Crystal; Space group; Theory; Remark; Result
intermetallic Co4Ni; Immm, orthorhombic; GAM; -; "density of states within about 0.2 eV of the Fermi level 1.203 states/eV per atom; spin polarisation near the Fermi level -76.96 %; largest spin moment on one atom 1.875 μB"
intermetallic Ta8Al; I4/mmm, tetragonal; EAM (force field); -; lowest optical phonon at the zone centre (negative if imaginary) 65.67 cm⁻¹
Sc4In2YN7 (scandium indium yttrium nitride); R3m, rhombohedral; r²SCAN; -; hole mass (harmonic mean over directions) 0.420 m_e
Cu5SnSb (copper tin antimonide); P4/mmm, tetragonal; PET-OMat-S (machine-learned potential); -; "elastic constant C44 35.92 GPa; Poisson's ratio (Hill average) 0.385; longitudinal speed of sound in a polycrystal 3.864 km/s; transverse speed of sound in a polycrystal 1.669 km/s; elastic Debye temperature 222.2 K"
In2AlNP2; P3m1; HSE; -; calculated band gap 0.00 eV
intermetallic ScZnIn2; P4/mmm, tetragonal; PET-OMat-S (machine-learned potential); -; bulk modulus 62 GPa
CsRbIn2Cl6; Cm; r²SCAN; without LO-TO splitting; highest zone-center phonon frequency 310 cm⁻¹
NbCo3Si4; R3; GFN1-xTB (tight binding); -; lowest optical phonon at the zone centre (negative if imaginary) 89.05 cm⁻¹